Computed values

Compound, Space group, System, Functional, Remark, Result
a-HfO2 with 6.7 F/nm², -, "reaction Hf* + 4 F* + Sn(acac)2(g) → Hf vacancy + HfF3(acac)(g) + SnF(acac)(g) at a top Hf atom (originally bonded to 5 F and 1 O), 1.19 nm² supercell", rev-vdW-DF2//r2SCAN+rVV10, "r2SCAN+rVV10 missed its lab check on which materials etch; one patch of a glass that a learned potential made; the surface is metastable, as it has a lower form", overall ΔE per removed atom 2.97 eV
"H-transfer step from adsorbed C2H5 to the Mo(321) surface, C2H5* → CH3CH* + H*", -, -, harmonic transition-state theory on RPBE//rev-vdW-DF2, -, "log10(k1/s⁻¹), forward step, T = 200 °C 2.8; log10(k1/s⁻¹), forward step, T = 300 °C 4.5; log10(k1/s⁻¹), forward step, T = 400 °C 5.7; log10 of the backward rate constant in site⁻¹ s⁻¹ at 300 °C and unit coverages 4.5"
the gas-phase dissociative ionization e⁻ + BF(NH2) → BF⁺ + NH2 + 2 e⁻, -, -, r2SCAN-D4//ωB97X-D3(BJ), not checked against measurements, thermodynamic threshold energy at 0 K 14.33 eV
orthorhombic copper germanide, -, "at the r2SCAN equilibrium geometry, lattice constants ordered a < c < b", PBEsol + Boltzmann transport with a constant mean free path, the same calculation in r2SCAN missed its lab check, "low-field Hall coefficient R0 for H ∥ a at T = 295 K 1.64 ×10⁻¹⁰ m³/C; weak-field ordinary Hall coefficient at 295 K with the magnetic field along the b axis 0.890 ×10⁻¹⁰ m³/C; low-field ordinary Hall coefficient RH at 295 K for B ∥ c 1.33 ×10⁻¹⁰ m³/C; low-field ordinary Hall constant at 295 K, averaged over field directions (positive if hole-like) 1.29 ×10⁻¹⁰ m³/C"
a (001) superlattice of perovskite SrTiO3 and BaZrO3, -, "2 and 2 cation planes in turn, stress-free, space group Pc, pseudocubic axes a ≤ b, single domain at 0 K and fixed strain", r2SCAN+rVV10 with PBEsol's Born charges and ε∞, "this method missed its lab check; the cell is polar, so this may be a frozen ferroelectric's response; omits the quantum motion that keeps real SrTiO3 non-polar", lowest principal static dielectric constant 27.5; intermediate principal component of the diagonalized static dielectric tensor 36.7; static relative permittivity εr (maximum principal value) 49.0
solution-phase reaction H2O2 + Si(SiH3)2(OSiH3)2 → H2O + Si(SiH3)(OSiH3)3 (solvent: water), -, "in pure water, 1 M undissociated molecules, continuum solvation only", ωB97M-V/SMD//B3LYP-D4, checked against only a few measurements, ΔrG(25 °C) -549.4 kJ mol⁻¹; electronic reaction energy ΔE -566.6 kJ mol⁻¹
bare TiN(100), -, "reaction [C6H6N]* + MoCp2H2 → H* + [C6H6N]MoH(C5H5)2 (MoCp2H2 = bis(cyclopentadienyl)dihydridomolybdenum) at a full inhibitor layer of aniline (bound by aniline → C6H6N* + ½ H2; 4.5 per nm²), 1.78 nm² cell", optB88-vdW//r2SCAN+rVV10, "not checked against measurements; from a constrained structure, not a true saddle; its electronic state is in doubt", ETS relative to the separated reactants 4.46 eV; ΔE‡ (from the adsorbed state) 5.11 eV
LaPt, "Cmcm, No. 63", -, r2SCAN, not checked against measurements, "Sharvin conductance per unit area through the (111) plane 0.726 ×10¹⁵ S/m²; ⟨G/A⟩ in the ballistic limit, averaged over all plane normals 0.676 ×10¹⁵ S/m²"
the reaction Ir(EtCp)(cod)(g) + 15/2 N2H4(g) → Ir(s) + 15 HCN(g) + 18 H2(g), -, "cod: 1,5-cyclooctadiene", rev-vdW-DF2, "this method missed its lab check, putting depositions too far uphill", electronic reaction energy ΔEr 18.54 eV; ΔG at 200 °C with each gas at 1 bar -3.08 eV; ΔG at 300 °C with each gas at 1 bar -6.55 eV; ΔG at 400 °C with each gas at 1 bar -10.08 eV
"single Au atom on free-standing monolayer 1H-MoS2 with a V_MoS3 vacancy complex (one Mo and three neighbouring S, cut from the upper face)", -, transition-state structure for through-plane migration across the sheet, r2SCAN+rVV10, -, structural deformation energy of the sheet 0.97 eV
neutral Ar atom interacting with a neutral As atom in vacuum, -, "lowest state found, positive when the dipole vector (− to +) points toward As", scalar-relativistic r2SCAN, -, dipole moment at R = 0.2 Å -0.69 D; dipole moment at R = 0.25 Å -1.59 D; dipole moment at R = 0.3 Å -3.37 D; dipole moment at R = 0.35 Å -4.10 D; dipole moment at R = 0.4 Å -3.16 D; dipole moment at R = 0.45 Å -3.94 D
amorphous In-Zn-O with In:Zn = 1:2, -, "O atom (bonded to 2 In and 2 Zn; 3.57 Å from the defect) at an O vacancy (charge 0; the missing O was bonded to 2 In and 2 Zn; nearest metals In at 1.5 Å, Zn at 1.9 Å, In at 2.6 Å, Zn at 3.0 Å and Zn at 3.0 Å)", r2SCAN, not checked against measurements; a learned potential made the glass; with the core hole its sign may differ, initial-state contribution to the O 1s binding energy shift from the average over O atoms in the defect-free film -0.04 eV; initial-state oxygen 1s core-electron binding energy minus that of the same atom without the defect -0.29 eV
Si4O5N2/Si(001) interface, -, "O atom (bonded to 2 Si at 1.63 to 1.65 Å with an angle of 121°; 3.4 Å from the defect's centre; 1.8 Å into the Si from the interface) at a Si dangling bond (backed by three Si, a model of the Pb1 centre) (charge 0; spin moment 1 μB; 1.1 Å into the Si from the interface) in a stack", PBEsol ΔSCF on HSE06 geometries, atoms' shifts narrowly missed their lab check; one small model of the interface; the mean of any spin-split line, O 1s chemical shift relative to the same atom in the absence of the defect -0.07 eV
"calcium- and silicon-codoped wurtzite AlN, with 16.7% and 16.7% of cation sites occupied, respectively", -, "relaxed lattice parameters and positions (zero stress), one Al32Ca8Si8N48 SQS, no configurational averaging", PBEsol, -, longitudinal acoustic velocity along c (open circuit) 9.49 km/s
gas-phase reaction Hf(MeCp)2(CH3)2 + Si(NH2)4 → Hf(MeCp)2(CH3)(NH2) + Si(CH3)(NH2)3, -, second reactant: a molecular model of an amino group; surface modeled: silicon nitride, transition-state theory with Eckart tunneling on ωB97M-V//ωB97X-D3(BJ), "not checked against measurements; another of the model's groups binds in the highest saddle, which may lie too low; part of the path wasn't followed, so the barrier may be higher", log10 of the per-collision reaction probability at 100 °C in the high-pressure limit -20.1; log10 of the per-collision reaction probability at 200 °C in the high-pressure limit -17.5; log10 of the per-collision reaction probability at 300 °C in the high-pressure limit -15.8; log10 of the per-collision reaction probability at 400 °C in the high-pressure limit -14.6
amorphous Ga-Zn-O with Ga:Zn = 2:1, -, "O atom (neighbours Ga at 1.80 Å (which has 4 O), Ga at 1.89 Å (3 O), Zn at 1.95 Å (4 O); 2.62 Å from the defect) at an O vacancy (charge +1; the missing O was bonded to 3 Ga; nearest metals Ga at 1.7 Å, Ga at 2.4 Å, Zn at 3.3 Å, Zn at 3.4 Å and Ga at 3.5 Å)", r2SCAN, a learned potential made the glass; this form is never the stable one in HSE06, local s spin magnetization inside the PAW sphere 0.007 electrons; p-electron spin moment of the atom within its PAW sphere 0.067 electrons
SiH2Cl2* dissociation to SiH2Cl* + Cl* on the NiSi(111) surface exposing both Ni and Si, -, -, harmonic transition-state theory on r2SCAN+rVV10//rev-vdW-DF2, the same calculation in rev-vdW-DF2 missed its lab check on barriers; the saddle is mainly another motion than the bond's breaking; further bonds break past the saddle, "log10(k1/s⁻¹), forward step, T = 200 °C 9.3; log10(k1/s⁻¹), forward step, T = 300 °C 9.8; log10(k1/s⁻¹), forward step, T = 400 °C 10.1; log10 of the backward rate constant in site⁻¹ s⁻¹ at 300 °C and unit coverages -3.1; reactive sticking coefficient at 300 °C (log10) -2.6"
Rh (rhodium), "Fm-3m, No. 225", substitutional Cr solute on the Rh site at a coherent (111) twin boundary, r2SCAN, -, "QTAIM charge of Cr in the site adjacent to the fault plane 1.00 e; nearest-neighbour distance of Cr at the site closest to the fault plane 2.669 Å; Q_Bader(Cr), far from the fault 1.02 e; Cr nearest-neighbour distance far from the fault plane 2.668 Å; defect relaxation volume away from the fault, in the bulk-like region -0.7 Å3"
N occupying the oxygen site in amorphous 3:2:1 In-Ga-Zn oxide, -, "first coordination shell of the O site before defect formation: Ga 1.87 Å, Zn 2.04 Å, Zn 2.09 Å, In 2.10 Å", DD-PBE0, "a learned potential made the glass; not checked against measurements, and a related check on crystals missed; one site in one model", "O-vacancy filling reaction energy vs. ½N2 (q_empty = 0, q_filled = -1, EF at CBM, favorable below zero) -0.36 eV; O-vacancy filling reaction energy vs. ½N2 (q_empty = +2, q_filled = -1, EF at CBM, favorable below zero) -1.03 eV"
"dried amorphous SiO2, with strained, exposed Si and 1.4 free OH per nm²", -, "C atom (bonded to 3 C and Ru; one of 3 alike) of intact adsorbed (2,4-dimethylpentadienyl)(ethylcyclopentadienyl)ruthenium, coverage 0.69 per nm²", r2SCAN+rVV10, "one small patch, and a learned potential made the glass; the surface is metastable, as it has a lower form", shortest C-C bond distance 1.42 Å; maximum C–C bond length 1.50 Å; d_C-Ru 2.24 Å; height above the topmost non-hydrogen atom of the adsorbate-free surface 4.1 Å
the gas-phase oxygen transfer MoOCl4 + CO → MoCl4 + CO2, -, -, PBE0-D3(BJ)//ωB97X-D3(BJ), the same calculation in ωB97M-V missed its lab check on activation energies; a far lower saddle may exist, singlet TS enthalpy relative to isolated reactants (T = 298 K) 127.0 kJ mol⁻¹
initially clean Ge(100)-p(2×2) with buckled dimers after adsorption of 12.5 F atoms per nm², -, "reaction HF(g) → F(surface) + 1/2 H2(g), 1.28 nm² supercell", r2SCAN+rVV10, "this method missed its lab check on metals; a rebuilt layer, which a real surface needn't reach", mean energy change of the reaction on going from zero to this coverage -0.79 eV
Al3Ti, I4/mmm, "free-standing 0.79 nm diameter [100] nanowire, D022 structure, 12 atoms per repeat, as Al9Ti3", PBEsol on rescaled r2SCAN geometries, -, density of states at the Fermi level 1.02 states/(eV atom)
amorphous oxide with a metal composition of In:Ga:Zn = 1:1:4, -, "Zn atom (bonded to 4 O at 1.91 to 2.00 Å), quenched structure 2, no defects", LAK on r2SCAN geometries, such values missed their lab check; a learned potential made the glass, ⁶⁷Zn quadrupole coupling constant (C_Q) -19.6 MHz